Simulation summary

| Compound | Space group | System | Method | Bader charge of the O atom (defect charge 0) [e] | Bader charge of the O atom (defect charge -2) [e] |
|---|---|---|---|---|---|
| BiSbTe₃ | P2/m | O interstitial defect, alloy with ordered site occupancies | r2SCAN+rVV10 | -1.22 | -1.24 |